{"formula": "bare tungsten(110)", "case": "reaction Hf(MeCp)2Me(OMe) → Hf(MeCp)2(OMe)* + Me* (Hf(MeCp)2Me(OMe) = methoxo(methyl)bis(methylcyclopentadienyl)hafnium) at a full inhibitor layer of butylphosphonic acid (bound by BuPO3H2 → PC4H10O3* + ½ H2; 5.4 per nm²), 1.48 nm² cell, gas at 10 Pa", "xc": "transition-state theory on optB88-vdW//r2SCAN+rVV10", "remark": "not checked against measurements; a surface atom is drawn up, over an unknown barrier; from a constrained structure, not a true saddle; its electronic state is in doubt; the final products' energy is unknown; the inhibitors move aside, over an unknown barrier; with estimated vibrations", "log10 of the site-normalised net rate (s⁻¹) at 150 °C, parallel reactions not considered": -134.3, "log10 of the site-normalised net rate (s⁻¹) at 250 °C, parallel reactions not considered": -109.6, "log10 of the site-normalised net rate (s⁻¹) at 350 °C, parallel reactions not considered": -92.9}
{"formula": "AlIr(100) slab", "sg": "Pm3̄m", "case": "outer planes as cut: Al/Ir/Al/Ir at depths of 0.0/1.5/3.0/4.5 Å", "xc": "optB88-vdW//rev-vdW-DF2", "remark": "not checked against measurements", "workfunction [eV]": 4.54}
{"formula": "amorphous phase of Mo₆₅O₃₅", "case": "melt-quenched", "xc": "PBEsol", "remark": "a learned potential made the glass", "minimum O–O interatomic distance [Å]": 2.29, "O–Mo distance of closest approach [Å]": 1.84, "minimum Mo–Mo interatomic distance [Å]": 2.28}
{"formula": "5-layer stack of GaSe in AbbA BccB AbbA BccB AbbA stacking", "case": "sites lettered from the bottom, anions in capitals", "xc": "r2SCAN+rVV10", "remark": "not checked against measurements", "electrostatic potential offset of layer 2 relative to layer 1 (averaged over each layer's atoms, layers labelled from the bottom) [mV]": -11.2, "areal density of electrons transferred upward from layer 1 to layer 2 [×10¹² cm⁻²]": 0.61, "electrostatic potential offset of layer 3 relative to layer 2 (averaged over each layer's atoms, layers labelled from the bottom) [mV]": 20.1, "areal density of electrons transferred upward from layer 2 to layer 3 [×10¹² cm⁻²]": -0.70, "electrostatic potential offset of layer 4 relative to layer 3 (averaged over each layer's atoms, layers labelled from the bottom) [mV]": -20.1, "areal density of electrons transferred upward from layer 3 to layer 4 [×10¹² cm⁻²]": 0.70}
{"formula": "cubic perovskite TiSrO₃", "case": "Zn substitutional on Ti", "xc": "r2SCAN", "zinc Bader net charge at a total defect charge of 0 [e]": 1.39, "zinc Bader net charge at a total defect charge of -2 [e]": 1.39}
{"formula": "an isolated pair of neutral V and Pd atoms", "case": "lowest electronic state found, spin-unrestricted", "xc": "scalar-relativistic r2SCAN", "net number of unpaired electrons at 2 Å": 3}
{"formula": "AlN in the flat-layer P6_3/mmc-type hexagonal structure (planarity imposed), with Mg on 25% and Ta on 12.5% of cation sites", "case": "clamped to the wurtzite phase's (0001) plane at +2% biaxial strain, one quasi-random Al30Mg12Ta6N48 cell", "xc": "PBEsol", "remark": "not checked against measurements", "energy relative to the wz film [meV per formula unit]": 78.1}
{"formula": "an isolated pair of neutral B and Sr atoms", "case": "lowest electronic state found, relative to the separate atoms", "xc": "scalar-relativistic r2SCAN", "remark": "not checked against measurements", "interaction energy ΔE_int at 0.125 Å [eV]": 8973.9, "interaction energy ΔE_int at 0.15 Å [eV]": 6476.3, "interaction energy ΔE_int at 0.2 Å [eV]": 3746.2, "interaction energy ΔE_int at 0.25 Å [eV]": 2418.4, "interaction energy ΔE_int at 0.3 Å [eV]": 1663.9, "interaction energy ΔE_int at 0.35 Å [eV]": 1163.2}
{"formula": "SnHgCa", "sg": "P6₃mc", "case": "r2SCAN structure", "xc": "HSE06", "Fermi velocity averaged over the Fermi surface [×10⁵ m/s]": 5.64}
{"formula": "a-In-Ga-O (cation ratio In:Ga = 1:2)", "case": "O atom (of a hydroxyl; neighbours Ga at 1.95 Å (which has 5 O), In at 2.29 Å (5 O); H at 0.972 Å; 0.97 Å from the defect) at interstitial H (charge -1; as a hydroxyl; nearest metals Ga at 2.4 Å, In at 2.5 Å, In at 2.8 Å, Ga at 2.9 Å and Ga at 3.0 Å)", "xc": "HSE06 on r2SCAN geometries", "remark": "such values missed their lab check; a learned potential made the glass; it may ionize in a larger cell; metals trap two of the electrons, and in HSE06 such forms are almost never as stable as charge +1", "¹⁷O quadrupole coupling C_Q (eQV_zz/h) [MHz]": -5.67, "electric-field-gradient (EFG) asymmetry η": 0.49}
{"formula": "gaseous NbF5(C2H4)⁺", "case": "doublet, in loosely held pieces, cation of: (ethylene)pentafluoroniobium", "xc": "ωB97X-D3(BJ)", "remark": "DFT may falsely share the charge between the ion's pieces", "shortest Nb–F interatomic distance [Å]": 1.815, "shortest Nb–C interatomic distance [Å]": 3.922}
{"formula": "ferroelectric orthorhombic ZrO₂", "case": "Mg in an interstitial position", "xc": "r2SCAN with HSE06 band edges + a polaron self-interaction correction", "remark": "the carriers may be the host's own; a lower state may be missing; a charge may not be stable", "zero-phonon line (ZPL) for hole capture at q = +1 [eV]": 4.56, "lattice relaxation energy for hole capture by the +1 charge state [eV]": 1.09, "mean phonon energy ħω for hole capture at q = +1 [meV]": 58, "lower-bound estimate of the Huang–Rhys parameter S for hole trapping in charge state +1": 18.8, "classical energy barrier for hole capture by multiphonon emission at charge +1 [eV]": 2.76, "emission FWHM at 300 K for hole capture in charge state +1 [eV]": 0.66}
{"formula": "H-decorated Sn_In defect in the near-interface region of a-Al₂O₃ on bixbyite In₂O₃(001)", "case": "0.9 Å into the bixbyite In2O3 from interface 1", "xc": "HISS", "remark": "one site in one model; a metastable level in HSE06; the passivant doesn't stay bonded at the defect; its depth differs with its charge; the same calculation in HSE06 missed its lab check", "thermodynamic charge transition level ε(+1/0) above the valence-band maximum of bixbyite In₂O₃ [eV]": 1.77}
{"formula": "amorphous oxide with a metal composition of In:Ga:Zn = 3:1:1", "case": "O atom (bonded to 3 In and 1 Zn; 3.25 Å from the defect) at an O vacancy holding one H (charge -1; as H on metal; the missing O was bonded to 2 In and 1 Zn; nearest metals Ga at 1.1 Å, Zn at 1.8 Å, Zn at 2.0 Å, In at 3.3 Å and Zn at 3.4 Å)", "xc": "r2SCAN", "remark": "such values missed their lab check; a learned potential made the glass; it may ionize in a larger cell; metals trap two of the electrons, and in HSE06 such forms are almost never as stable as charge +1; the sign means little, as η is near 1", "¹⁷O quadrupole coupling C_Q (eQV_zz/h) [MHz]": 1.18, "electric-field-gradient (EFG) asymmetry η": 0.91}
{"formula": "2H-MoTe₂", "sg": "P6₃/mmc", "case": "Bi substitutional on Te, with the pure elements as reservoirs", "xc": "r2SCAN+rVV10 with HSE06 band edges", "remark": "not checked against measurements", "defect formation energy with E_F halfway between the VBM and CBM [eV]": 1.29, "equilibrium charge state for a mid-gap Fermi level [e]": -1}
{"formula": "amorphous SiO₂ surface bearing 4.1 OH groups per nm²", "case": "reaction O-[C5H13O2Si]* + Hf(NMe2)4 → O-Hf(NMe2)3* + [C5H13O2Si]NMe2 (Hf(NMe2)4 = tetrakis(dimethylamido)hafnium) at a full inhibitor layer of trimethoxy(propyl)silane (bound by Si(nPr)(OMe)3 + H* → SiC5H13O2* + CH4O; 2.8 per nm²), 1.45 nm² cell, gas at 10 Pa", "xc": "transition-state theory on optB88-vdW//r2SCAN+rVV10", "remark": "not checked against measurements; one patch of a glass that a learned potential made; the slab has a lower form; with estimated vibrations", "log10 of the site-normalised net rate (s⁻¹) at 150 °C, parallel reactions not considered": -30.0, "log10 of the site-normalised net rate (s⁻¹) at 250 °C, parallel reactions not considered": -25.3, "log10 of the site-normalised net rate (s⁻¹) at 350 °C, parallel reactions not considered": -22.1}